GaMg₂O₈Ti₃ (R3̄m, No. 166); r2SCAN; near-Fermi-level density of states (DOS, window half-width ≈ 0.4 eV): 0.336 states/eV per atom; spin polarization P close to the Fermi level: 85.84 %; largest local magnetic moment (spin contribution): 0.832 μB
Cd₅GaMn₂ (Pbam, No. 55); PBEsol; near-Fermi-level density of states (DOS, window half-width ≈ 0.4 eV): 0.509 states/eV per atom; spin polarization P close to the Fermi level: -37.42 %; isotropic shear modulus μ (Hill approximation): 31.79 GPa; Young's modulus E in the Hill approximation: 84.06 GPa; largest local magnetic moment (spin contribution): 3.416 μB; Poisson's ratio (Hill): 0.322